In experiments on Al (Fm-3m), the mean surface energy is 0.98 J/m² (solid-vapor surface). At the r²SCAN+rVV10 on rescaled PBEsol geometries level, the (301) surface of Al (Fm-3m) (unreconstructed, vicinal to (100)) (remark: not checked against measurements) shows a surface energy γ of 1.34 J/m².
At the r²SCAN+rVV10 level, a free-standing (100) film of 8 cation layers cut from tetragonal (P42/nmc) Hf0.5Zr0.5O2 (indexed on a 3.6 × 3.6 × 5.2 Å cell, Hf and Zr in alternate planes, with 3 × (O replaced by 2 F) on each face per 37 Å² cell) (remark: not checked against measurements; it may have no barrier to the lower form; only metastable) shows a surface energy γ (mean of both faces, relative to the crystal and free HF and H2O at 0 K) of -0.78 J/m², a ΔE vs. bulk m-phase (P21/c) and free HF and H2O at 0 K of -129.9 meV per cation, a relative energy (vs. this slab's lowest-energy structure found) of 85 meV per cation and a magnitude of the vacuum-level offset between the two faces of 0.65 eV.
According to one-shot HSE06 on r²SCAN+rVV10 orbitals and geometries, a slab model of the monoclinic ZrO2 (011) surface (P21/c, free-standing, 3 cation layers) (uncovered surfaces) (remark: not checked against measurements) has a surface energy γ (mean of both faces) of 1.56 J/m² and a ΔE vs. bulk monoclinic (P21/c) of 1233.5 meV per cation.
According to HSE06 on r²SCAN+rVV10 geometries, a free-standing (100) film of 6 cation layers cut from polar orthorhombic (Pca21) HfO2 (polar axis c, at +1.5% biaxial strain, bare) (remark: not checked against measurements; it may have no barrier to the lower form; only metastable) has a surface energy γ (mean of both faces, relative to the equally strained crystal) of 1.52 J/m², an energy relative to the unstrained bulk monoclinic (P21/c) phase of 502.4 meV per cation and a magnitude of the vacuum-level offset between the two faces of 0.00 eV.
At the PBEsol on r²SCAN+rVV10 geometries level, a free-standing (010) film of 6 cation layers cut from brookite (Pbca) TiO2 (indexed on a 9.2 × 5.4 × 5.1 Å cell, bare) (remark: not checked against measurements) shows a surface energy γ (mean of both faces) of 0.95 J/m² and a magnitude of the vacuum-level offset between the two faces of 0.00 eV.